First-principles data

hydroxylated monoclinic HfO2(-111) with terminal and bridging OH densities of 2.3 and 2.3 nm⁻² respectively, gain peak (mostly the scissor of CH2 bonded to C and Si) in the infrared difference spectrum (after less before, reacting groups only, field normal to the surface, 20 cm-1 line width) of the step O-H* + Si(nPr)Cl3 → O-Si(nPr)Cl2* + HCl, cell covering 1.3 square nanometres | r2SCAN+rVV10 (remark: not checked against measurements; the product may have lower forms) | IR band strength gained per cell, quoted for a single line with the same peak height: 1.6 km/mol
hydroxylated bixbyite Y2O3(111), with 3.1 bridging OH per nm², gain peak (mostly the antisymmetric deformation of CH3 bonded to Si; the higher in wavenumber of 2 such) in the infrared difference spectrum (after less before, reacting groups only, field normal to the surface, 20 cm-1 line width) of the step O-H* + SiMe3(NMe2) → O-SiMe3* + HNMe2, 1.9 nm² cell | r2SCAN+rVV10 (remark: not checked against measurements; the product may have lower forms) | IR band strength gained per cell, quoted for a single line with the same peak height: 3.0 km/mol
clean Si(111)-2×2 with adatoms, gain peak (mostly the Si-H stretch of SiH bonded to two Cl and Si) in the infrared difference spectrum (after less before, reacting groups only, field normal to the surface, 20 cm-1 line width) of the step SiH2Cl2(g) → SiHCl2* + H* (at an adatom and the nearest rest atom (bare Si and bare Si)), 1.5 nm² cell | r2SCAN+rVV10 (remark: not checked against measurements; the product may have lower forms) | IR band strength gained per cell, quoted for a single line with the same peak height: 24 km/mol
bare MgO(100) surface, gain peak (mostly the rock of CH3 bonded to N; the lower in wavenumber of 2 such) in the infrared difference spectrum (after less before, reacting groups only, field normal to the surface, 20 cm-1 line width) of the step SiMe3(NMe2) → SiMe3* + NMe2*, cell covering 1.4 square nanometres | r2SCAN+rVV10 (remark: not checked against measurements; the product may have lower forms) | IR band strength gained per cell, quoted for a single line with the same peak height: 7.9 km/mol
α-cristobalite SiO2(101) surface with 4.9 single silanol groups per nm², gain peak (mostly the O-H stretch of OH bonded to Ru) in the infrared difference spectrum (after less before, reacting groups only, field normal to the surface, 20 cm-1 line width) of the step O-Ru(C5H5)* + H2O → O-Ru(OH)* + CpH (earlier: RuCp2 binds at O-H and loses Cp as CpH), cell covering 1.6 square nanometres | r2SCAN+rVV10 (remark: not checked against measurements; the product may have lower forms) | IR band strength gained per cell, quoted for a single line with the same peak height: 23 km/mol
hydroxylated wurtzite ZnO(0001) surface at a bridging OH coverage of 5.6 nm⁻², gain peak (mostly the O-H stretch of OH bonded to Zn) in the infrared difference spectrum (after less before, reacting groups only, field normal to the surface, 20 cm-1 line width) of the step O-H* + HfCl4 → O-HfCl3* + HCl, cell covering 1.1 square nanometres | r2SCAN+rVV10 (remark: not checked against measurements; the slab has an unscreened polarization field; the product may have lower forms) | IR band strength gained per cell, quoted for a single line with the same peak height: 1.4 km/mol
β-Si3N4(0001) with NH2 and NH coverages of 6.0 and 6.0 nm⁻², gain peak (mostly the symmetric N-H stretch of weakly hydrogen-bonded NH2 bonded to Si) in the infrared difference spectrum (after less before, reacting groups only, field normal to the surface, 20 cm-1 line width) of the step N-H* + RuCp2 → N-Ru(C5H5)* + CpH, cell covering 1.5 square nanometres | r2SCAN+rVV10 (remark: not checked against measurements; the product may have lower forms) | IR band strength gained per cell, quoted for a single line with the same peak height: 38 km/mol